First-principles data

| compound | symmetry | system | method | remark | work function φ [eV] |
|---|---|---|---|---|---|
| SnNi3 | Pmmn, #59 | (100)-oriented surface, film thickness 4.2 Å | PBEsol | - | 4.75 |
| TaTe2 | P6_3/mmc, #194 | 2D form, 4 layers thick | LDA | doubtful | 5.28 |